formula; space group; case; theory; remark; result
strontium metavanadate; C2/m, No. 12; -; PBEsol; -; formation energy -2.65 eV/atom
Rb4Cu3AuO8; Cm, No. 8; -; r2SCAN; -; volume 20.1 Å³/atom
GaAlPSb; Pm, No. 6; Se-for-P substitution (site 1 of 2), 1-in-8 replacement; HSE06; doubtful: it includes the strain energy of another functional's geometry; substitution energy 0.72 eV
BaIrAs2; Cmcm, No. 63; (001) surface plane, 11.3 Å thick; HSE06; -; density of states within about 0.2 eV of the Fermi level 0.367 states/eV per atom